Computed values

compound  case  functional  remark  result
TiCpNCl adsorbed on N/Ti-terminated TiN(100)  -  rev-vdW-DF2  -  Ti–Cl bond distance in the adsorbate 2.38 Å; Ti–N bond distance in the adsorbate 1.76 Å
TiCl$_{4}$ adsorbed on the Cl-precovered Si-terminated C54-TiSi$_{2}$(111) surface (10.3 Cl/nm²)  1.36 nm² cell  rev-vdW-DF2  the surface itself rearranges; the layer rearranges into a lower form than its reference; it may split as it lands; may include a further rebuilding of the surface  Ti–Cl bond distance in the adsorbate 2.18 Å
Ti(CH3)Cl adsorbed on Al-terminated γ-TiAl(110)  -  rev-vdW-DF2  -  Ti–Cl bond distance in the adsorbate 2.36 Å